Simulation summary

## Ga-substituted AlN in the zinc blende structure, with a Ga cation site fraction of 16.7%, no applied stress, one SQS realization with cell contents Al40Ga8N48
DFT (PBEsol) results
remark: not checked against measurements
energy relative to the wurtzite phase: 35.1 meV per formula unit

## conversion of adsorbed WO2(CH3)Cl and adsorbed hydrogen into adsorbed WO2Cl and adsorbed CH4 on W(110)
harmonic transition-state theory on rev-vdW-DF2 results
remark: this method missed its lab check on barriers; the saddle is only one stage's, and another may be higher; DFT didn't follow the whole path
log10 of the forward rate constant in s⁻¹ (200 °C, per site at unit coverages): -1.4
log10 of the forward rate constant in s⁻¹ (300 °C, per site at unit coverages): 1.1
log10 of the forward rate constant in s⁻¹ (400 °C, per site at unit coverages): 2.9
log10 of the backward rate constant in s⁻¹ (300 °C, per site at unit coverages): 1.9

## bixbyite In2O3 (Ia-3), Al on In's site next to C on O's site, charge +4, C1 symmetry
PBEsol at r²SCAN's lattice results
remark: further local modes may be missing
mean distance from C to 2 O neighbours (for the defect's C): 1.283 Å
mean distance from Al to 3 O neighbours (for the defect's Al): 1.779 Å

## amorphous indium-gallium oxide (1:2 In:Ga), O atom (neighbours Ga at 1.85 Å (which has 5 O), Ga at 1.85 Å (4 O), Ga at 1.98 Å (5 O)), pristine, quenched model 2
HSE06 ΔSCF on r²SCAN geometries results
remark: not checked against measurements; a learned potential made the glass
core-level O 1s binding-energy shift (relative to its element's mean in the defect-free film): 0.24 eV

## monoclinic ZrO2 (P21/c), vacancy of Zr, net spin 0 μB at charge -2 and 1 μB at charge -3, in a metastable form at charge -2
DD-r²SCAN results
remark: one charge is never the lowest (negative U)
mass-weighted displacement ΔQ between the charge states (-2/-3): 5.47 amu^½ Å
largest displacement of an atom between the charge states (-2/-3): 0.96 Å

## amorphous SiO2 network, reaction Si-O + H2S → Si-SH + H-O of one molecule with one Si-O bond, lowest among the bonds of this kind examined
PBE0-D3(BJ) on r²SCAN+rVV10 geometries results
remark: barely checked against measurements; a learned potential made the glass; probably about 0.2 eV too low, to judge by coupled cluster on molecules
transition-state energy (relative to the free gas and the empty glass): 0.97 eV

## SiH2(NEt2)2 adsorbed on Si(100)-(2×1), with one Cl on each dimer atom, coverage 0.42 × 10¹⁴ cm⁻², molecular state
r²SCAN+rVV10 results
deformation energy of the surface: 0.00 eV
deformation energy of the adsorbate: 0.01 eV
interaction energy of the deformed adsorbate and surface: -0.52 eV
nonlocal dispersion term of the adsorption energy: -0.39 eV

## reaction NiCp2* → Ni(cyclo[CCHCHCHCH])(Cp)* + H* on Si-terminated NiSi2(111)
rev-vdW-DF2 results
remark: this method puts whole depositions too far uphill
reaction energy (each species adsorbed separately): -1.00 eV

## RuAl(110) (clean surface), C atom (in CH3In; bonded to 3 H and In) of reacted InMe3 (split into CH3In (on Al and Ru) and 2 × CH3 (on Al and Ru)), surface coverage 1.00 nm⁻²
r²SCAN ΔSCF on r²SCAN+rVV10 geometries results
remark: not checked against measurements; other products may be lower
initial-state part of the C 1s shift (relative to C bonded to 3 H and In in gaseous InMe3, after adding the adsorbate-free surface's work function): 1.26 eV

## t-phase HfO2 (P42/nmc) with 12.5% La (cation-site basis) and 3.12% compensating O vacancies (O-site basis), film constrained in plane to the (111) net of the polar phase, biaxially strained by 0%, own lowest-energy orientation, alloy modeled by one Hf28La4O62 SQS
r2SCAN meta-GGA results
remark: not checked against measurements; the tetragonal cell is distorted, and is tetragonal only on average; nearer to cubic than to tetragonal
mean optical permittivity: 4.65

## a-InGaZnO (In:Ga:Zn = 1:2:1), In atom (bonded to 5 O and 1 H; to 6 O without the defect; 2.17 Å from the defect) at interstitial H (charge -1; as H on metal; nearest metals Zn at 1.6 Å, In at 2.2 Å, Ga at 2.2 Å, Ga at 3.3 Å and Zn at 3.6 Å)
r2SCAN meta-GGA results
remark: not checked against measurements; a learned potential made the glass; usually not the lowest form at this charge; includes a lasting rearrangement of the glass; without the cell's charged background, about 0.2 eV higher per unit of positive charge; with the core hole its sign may differ
initial-state In 1s binding-energy shift (relative to its element's mean in the defect-free film): 0.01 eV
initial-state In 1s binding-energy shift (relative to the same atom without the defect): 0.16 eV

## the reaction Al(C2H5)(hfac)* → Al(hfac)* + C2H5* on Al-terminated θ-CuAl2(001), hfac: hexafluoroacetylacetonate
optB88-vdW//rev-vdW-DF2 results
remark: this method puts whole depositions too far uphill
reaction energy (each species adsorbed separately): 0.91 eV

## tetragonal ordered Ge0.25Si0.75 (P-4m2, #115), beryllium-on-silicon substitution, ordered alloy, 2g site coordinated by 2 Si and 2 Ge (mean distance 2.38 Å), growth conditions minimizing the formation energy, μ_Be = 0 eV and μ_Si = 0 eV referenced to the elemental phases
r²SCAN with HSE06 band edges results
remark: not checked against measurements
formation energy with Fermi level at valence band top (charge 0): 2.25 eV
formation energy with Fermi level at valence band top (charge -1): 2.30 eV
formation energy with Fermi level at valence band top (charge -2): 2.61 eV
formation energy with Fermi level in mid gap: 1.69 eV

## cubic elemental silver (Fm-3m, #225), substitutional Sb on the Ag site at the (111) intrinsic stacking fault, relative to the bulk site
RPBE on rescaled r²SCAN geometries (VASP) results
remark: not checked against measurements
site energy (1.2 Å from the fault's middle, in hexagonal stacking): -0.032 eV
site energy (3.6 Å from the fault's middle, in cubic stacking): -0.010 eV

## otherwise clean GaN(10-10), band of the bend of GaH bonded to three N (mixed with the skeletal bend at NH bonded to three Ga; one mode per cell) at the reacting site before the step H* + H* → H2(g) (at two bonded surface atoms (Ga-H and N-H)), 1.3 nm² per periodic cell
r²SCAN+rVV10 results
share of the named motion in the band: 53 %

## cubic metallic rhodium (Fm-3m, #225), cleavage along the (111) plane
r2SCAN meta-GGA results
remark: this method missed its lab check; leaves out plastic flow and lattice trapping
Griffith mode-I fracture toughness (lowest over the crack front's directions): 1.43 MPa m^0.5
Griffith mode-I fracture toughness (highest over the crack front's directions): 1.44 MPa m^0.5

## nitrogen incorporated interstitially at a Σ = 5 symmetric tilt boundary ((210) boundary plane, [001] rotation axis) in NiAl with the CsCl structure, boundary loaded with 1.36 solute atoms per nm²
LAK + Landauer transport results
remark: the same calculation in r2SCAN missed its lab check on pure metals' clean boundaries; may not be converged
specific resistance added to the clean boundary's: 0.117 fΩ m²
specific resistance: 0.969 fΩ m²
mean electron reflection probability: 49.5 %
Landauer conductance per area: 0.5115 ×10¹⁵ S/m²

## H2S adsorption complex on OH-covered amorphous InGaZnO4, with 6.9 OH groups/nm², coverage 0.86 per nm², reacted: split into SH (on Zn) and H (on O), 1 S-H bond opened
r²SCAN+rVV10 results
remark: not checked against measurements; one small patch, and a learned potential made the glass; the surface is metastable, as it has a lower form; other products may be lower
reactive adsorption energy from the gas (negative if exothermic): -1.23 eV

## polar o-Hf0.5Zr0.5O2 co-doped with cation-site Nb (12.5%) and anion-site N (6.25%), stress-free, one Hf14Zr14Nb4O60N4 SQS, homogeneous ferroelectric reversal, oxygen shifting across the cation planes via the Pbcm phase
r²SCAN+rVV10 results
remark: not checked against measurements
switching barrier: 130.3 meV per formula unit
energy of the reversed state relative to the start, with the dopants left in place: 7.4 meV per formula unit
spontaneous polarization (half the charge switched along c): 66.7 μC/cm²

## alpha-molybdenum ditelluride, phosphorus-on-molybdenum substitution
r²SCAN+rVV10 with HSE06 band edges results
remark: such peaks were too low in GaN; this method missed its lab check on levels
emission peak if radiative (hole capture at charge -1): 0.62 eV

## amorphous HfO2 with 6.7 OH per nm², after adsorbing 1.7 HCl per nm², reaction HCl(g) → HCl(surface, split or whole), 1.20 nm² cell
r²SCAN+rVV10 results
remark: not checked against measurements; one patch of a glass that a learned potential made
mean reaction energy (from zero up to this coverage): -1.57 eV
mean reaction energy (from 0.8 per nm² up to this coverage): -1.24 eV

## 6-atom iridium cluster on the bare (0001) face of β-Si3N4, adsorbed without reacting with the surface
DFT (PBEsol) results
remark: the same calculation in r2SCAN+rVV10 missed its lab check; the program warned about an electronic state; the surface is metastable, as it has a lower form
energy of the heaped or upright form less the flat-lying form: -0.02 eV

## gaseous Rh(CO)(CNMe), name: carbonyl(methyl isocyanide)rhodium
binary-encounter-Bethe (BEB) theory on Hartree-Fock orbitals with an ωB97M-V threshold results
remark: not checked against measurements; Hartree-Fock's electronic state may differ from DFT's
total electron-impact ionization cross section at 50 eV: 13.5 Å²
total electron-impact ionization cross section at 70 eV: 14.5 Å²
total electron-impact ionization cross section at 100 eV: 14.5 Å²
total electron-impact ionization cross section at 200 eV: 12.0 Å²
total electron-impact ionization cross section at 500 eV: 7.28 Å²
total electron-impact ionization cross section at 1000 eV: 4.48 Å²

## the reaction AlCl3* → AlCl2* + Cl* on Al/Co-terminated CoAl(110)
rev-vdW-DF2 results
remark: it probably has a faster way to split; DFT didn't follow the whole path
Al-Cl distance in the transition state (breaking bond): 2.51 Å
magnitude of the transition state's imaginary frequency (rigid slab): 80 cm-1
net Bader charge on the adsorbate in the transition state: -0.38 e
zero-point correction to the forward barrier: -0.01 eV

## Ru(0001), with a full layer of H in fcc hollows, Sn atom (in C6H18N3Sn; bonded to 3 N, and to Ru of the surface) of reacted Sn(NMe2)4 (split into C6H18N3Sn (on Ru) and C2H7N (with H from the slab, with no bond to the surface)), coverage 0.99 per nm²
r²SCAN ΔSCF on r²SCAN+rVV10 geometries results
remark: not checked against measurements; other products may be lower
core-level Sn 3d5/2 binding-energy shift (relative to Sn bonded to 4 N in gaseous Sn(NMe2)4, after adding the adsorbate-free surface's work function): -1.22 eV
initial-state part of the Sn 3d5/2 shift (relative to Sn bonded to 4 N in gaseous Sn(NMe2)4, after adding the adsorbate-free surface's work function): 1.02 eV
final-state (screening) part of the Sn 3d5/2 shift (relative to Sn bonded to 4 N in gaseous Sn(NMe2)4, after adding the adsorbate-free surface's work function): -2.24 eV

## Ti2N (P42/mnm), H trapped at a vacancy of N, H next to 6 Ti
r2SCAN meta-GGA results
remark: not checked against measurements
binding energy of interstitial H to the vacancy (positive if they attract, without zero-point energy): 0.38 eV
binding energy of interstitial H to the vacancy (positive if they attract, with zero-point energy): 0.41 eV

## Cu(111) with one top-layer Cu atom replaced by F, F displaced from the lattice site after relaxation
rev-vdW-DF2 results
height of F above the clean surface's top atoms: 1.41 Å
displacement of F from the lattice site: 2.25 Å
distance from F to the nearest Cu: 1.96 Å
Bader charge of F: -0.68 e
largest displacement of a host atom: 0.07 Å

## TiSi (Pnma), jump of one host Ti atom into a neighboring Ti vacancy, 3.19 Å jump with fractional vector -0.35, 0.5, 0.26
DFT (PBEsol) results
remark: not checked against measurements
energy barrier: 3.07 eV

## MgO (Fm-3m), Ba on Mg's site, neutral, 1e20 defects/cm³
PBEsol (partly with r²SCAN force constants) + T-matrix and Boltzmann transport results
remark: the same calculation in r2SCAN missed its lab check
lattice thermal conductivity at 300 K (free paths limited by boundaries to 20 nm): 15.1 W/(m K)
lattice thermal conductivity at 300 K (free paths limited by boundaries to 100 nm): 21.9 W/(m K)
lattice thermal conductivity at 300 K (free paths limited by boundaries to 1000 nm): 27.6 W/(m K)

## the reaction Ru(PF3)4* → Ru(PF3)3* + PF3* on Ru/Si-terminated CsCl-type RuSi(110)
rev-vdW-DF2 results
remark: this method puts whole depositions too far uphill
reaction energy (each species adsorbed separately): -1.55 eV

## amorphous sp²-bonded BN, reaction B-N + H2 → B-H + H-N of one molecule with one B-N bond, at one 1.48 Å bond picked for a low transition state, with the attacked B bonded to 3 N, and the leaving N to 3 B at angles of 102° and 143° to the bond
PBE0-D3(BJ) on r²SCAN+rVV10 geometries results
remark: the glass is a bond-switching model; the highest of 3 saddles; the H passes by way of another atom
calculated gap of the cell at Γ (at the transition state): 4.13 eV

## pristine CoSi2(111) terminated by a complete Si–Co–Si triple layer, N atom (bonded to 2 H and C, and to Si of the surface) of intact adsorbed MeNH2, surface coverage 0.91 nm⁻²
PBEsol ΔSCF on r²SCAN+rVV10 geometries results
remark: its lab check passed, but had no case like this
core-level N 1s binding energy (from the Fermi level, calibrated to one measured line): 400.91 eV